Computed values

Within PBEsol with a finer k-mesh on r2SCAN+rVV10 geometries, a slab of Pca2_1 Hf0.5Zr0.5O2(001) in contact on both sides with the (001) surface of short-circuited nickel electrodes (film thickness 10 cation planes, chemically ordered alloy, face-centered cubic nickel strained in-plane to match the film, atomically sharp interfaces, single-domain state, P measured from cubic fluorite) (remark: the same calculation in HSE06 missed its lab check) is found to have an electron barrier (interface that the polarization points away from) of 1.72 eV, an electron barrier (interface that the polarization points toward) of 2.17 eV, a hole barrier (interface that the polarization points away from) of 2.32 eV and a hole barrier (interface that the polarization points toward) of 1.86 eV.

Within r2SCAN+rVV10, a short-circuited RhAl(001)/Ga0.67Sc0.33N(0001)/RhAl(001) capacitor with a wurtzite film and Al-terminated electrodes (film thickness: 8 cation planes, alloy order: zigzag minority-cation chains, electrodes: CsCl-type RhAl strained to the film, interfaces: abrupt, single domain) (remark: the same calculation in HSE06 missed its lab check) is found to have an electron barrier (interface that the polarization points away from) of 0.64 eV, an electron barrier (interface that the polarization points toward) of 1.91 eV, a hole barrier (interface that the polarization points away from) of 2.85 eV and a hole barrier (interface that the polarization points toward) of 1.58 eV.

a shorted capacitor of tetragonal (P4mm) PbZr0.5Ti0.5O3 (001) between Ag(001) electrodes (16 cation planes thick, ending in (Zr,Ti)O2 below and PbO above, ordered alloy, fcc Ag strained to fit the film, single domain, polarized away from the top interface) was studied in RPBE on r2SCAN+rVV10 geometries (remark: the same calculation in HSE06 missed its lab check; an interface reacted; a band edge may be pinned at the Fermi level), where its electron barrier (interface that the polarization points away from) equals 1.41 eV, its electron barrier (interface that the polarization points toward) equals 0.19 eV, its hole barrier (interface that the polarization points away from) equals 1.09 eV and its hole barrier (interface that the polarization points toward) equals 2.31 eV.

a shorted capacitor of polar (Pca21) Hf0.5Zr0.5O2 (001) between Ti-ended TiN(111) electrodes (8 cation planes thick, ordered alloy, at +1% biaxial strain, rock-salt TiN strained to fit the film, abrupt single-domain model, polarization counted from cubic fluorite) was studied in RPBE on r2SCAN+rVV10 geometries (remark: the same calculation in HSE06 missed its lab check), where its electron barrier (interface that the polarization points away from) equals 0.70 eV, its electron barrier (interface that the polarization points toward) equals 0.63 eV, its hole barrier (interface that the polarization points away from) equals 3.46 eV and its hole barrier (interface that the polarization points toward) equals 3.53 eV.

Within PBEsol on r2SCAN+rVV10 geometries, a shorted capacitor of wurtzite Al0.67Sc0.33N (0001) on Pt(111) and under W-ended WN(0001) (8 cation planes thick, ordered alloy with zigzag chains of the rarer cation, fcc Pt and NiAs-type WN strained to fit the film, abrupt single-domain model, polarized away from the top interface) (remark: the same calculation in HSE06 missed its lab check) is found to have an electron barrier (interface that the polarization points away from) of 0.55 eV, an electron barrier (interface that the polarization points toward) of 1.92 eV, a hole barrier (interface that the polarization points away from) of 2.38 eV and a hole barrier (interface that the polarization points toward) of 1.01 eV.

Within PBEsol with a finer k-mesh on r2SCAN+rVV10 geometries, wurtzite Al0.67Sc0.33N(0001) sandwiched between short-circuited Ru(0001) electrodes (10-cation-layer film, minority cations ordered in zigzag chains, hcp-Ru electrodes strained to the film lattice, monodomain model with sharp interfaces) (remark: the same calculation in HSE06 missed its lab check) is found to have an electron barrier (interface that the polarization points away from) of 1.16 eV, an electron barrier (interface that the polarization points toward) of 1.44 eV, a hole barrier (interface that the polarization points away from) of 1.68 eV and a hole barrier (interface that the polarization points toward) of 1.40 eV.

Within spin-polarized r2SCAN+rVV10 on geometries relaxed without spin, the Mo(110)/w-Al0.67Sc0.33N(0001)/Mo(110) capacitor in short circuit (8 cation planes thick, ordered alloy with zigzag chains of the rarer cation, bcc Mo strained to fit the film, abrupt single-domain model, with Al in place of the metal of the electrode's first plane at its top interface, polarized away from the top interface) (remark: the same calculation in HSE06 missed its lab check; an electrode reconstructed) is found to have an electron barrier (interface that the polarization points away from) of 0.73 eV, an electron barrier (interface that the polarization points toward) of 1.48 eV, a hole barrier (interface that the polarization points away from) of 2.68 eV and a hole barrier (interface that the polarization points toward) of 1.93 eV.

a short-circuited TiN(111)/Al0.67Sc0.33N(0001)/TiN(111) capacitor with a wurtzite film and Ti-terminated electrodes (8 ML (cation planes), minority cation in zigzag chains, rocksalt TiN strained in-plane to the film, sharp interfaces, single domain, interfacial metal layer of the top electrode replaced by Pt, P pointing away from the top interface) was studied in PBEsol on r2SCAN+rVV10 geometries (remark: the same calculation in HSE06 missed its lab check; the electrode is strained by up to 5.6%; an electrode reconstructed), where its electron barrier (interface that the polarization points away from) equals 1.41 eV, its electron barrier (interface that the polarization points toward) equals 1.40 eV, its hole barrier (interface that the polarization points away from) equals 1.42 eV and its hole barrier (interface that the polarization points toward) equals 1.43 eV.

Within HSE06 band edges on the r2SCAN+rVV10 line-up, a ferroelectric o-phase (Pca21) Hf0.5Zr0.5O2 (001) layer between two grounded Ta-terminated TaN (111) contacts (8 cation planes thick, ordered alloy, rock-salt TaN strained to fit the film, abrupt single-domain model, polarization counted from cubic fluorite, with 1/2 O removed and 1/2 F added for each outermost cation at its top interface, polarized away from the top interface) (remark: this method missed its lab check) is found to have an electron barrier (interface that the polarization points away from) of 1.63 eV, an electron barrier (interface that the polarization points toward) of 2.19 eV, a hole barrier (interface that the polarization points away from) of 4.16 eV and a hole barrier (interface that the polarization points toward) of 3.60 eV.